H in Rh containing 2000 ppm Ir at 150 °C and −1.5 GPa; PBE with harmonic transition-state theory and trapping (remark: positive pressure is hydrostatic tension); base-10 logarithm of the apparent diffusion coefficient D_app in m² s⁻¹ -12.23
H in Al containing 1000 ppm Y at 150 °C; PBE with harmonic transition-state theory and trapping; base-10 logarithm of the apparent diffusion coefficient D_app in m² s⁻¹ -9.137
H dissolved in Pd with a vacancy fraction of 10 ppm under +0.8 GPa at T = 140 °C; PBE with harmonic transition-state theory and trapping (remark: positive pressure is hydrostatic tension); base-10 logarithm of the apparent diffusion coefficient D_app in m² s⁻¹ -9.746
H in Rh with 2 ppm Pd at 150 °C and +0.2 GPa; PBE with harmonic transition-state theory and trapping (remark: positive pressure is hydrostatic tension); base-10 logarithm of the apparent diffusion coefficient D_app in m² s⁻¹ -12.07; base-10 logarithm of the permeability coefficient in mol/(m s Pa^½) -15.00
H dissolved in W with a vacancy fraction of 5 ppm at T = 475 °C; PBE with harmonic transition-state theory and trapping; base-10 logarithm of the apparent diffusion coefficient D_app in m² s⁻¹ -11.98
H in Rh containing 2 ppm Pt at 135 °C and +1.5 GPa; PBE with harmonic transition-state theory and trapping (remark: positive pressure is hydrostatic tension); base-10 logarithm of the apparent diffusion coefficient D_app in m² s⁻¹ -12.15; base-10 logarithm of the permeability coefficient in mol/(m s Pa^½) -14.91
H in Cu containing 1000 ppm Ti at 170 °C and +1.5 GPa; PBE with harmonic transition-state theory and trapping (remark: positive pressure is hydrostatic tension); base-10 logarithm of the apparent diffusion coefficient D_app in m² s⁻¹ -10.45
H in Mo containing 10 ppm Sc at 220 °C and +0.8 GPa; PBE with harmonic transition-state theory and trapping (remark: positive pressure is hydrostatic tension); base-10 logarithm of the apparent diffusion coefficient D_app in m² s⁻¹ -8.313; base-10 logarithm of the permeability coefficient in mol/(m s Pa^½) -14.69
H in W containing 200 ppm Zr at 280 °C and +0.8 GPa; PBE with harmonic transition-state theory and trapping (remark: positive pressure is hydrostatic tension); base-10 logarithm of the apparent diffusion coefficient D_app in m² s⁻¹ -8.576; base-10 logarithm of the permeability coefficient in mol/(m s Pa^½) -17.74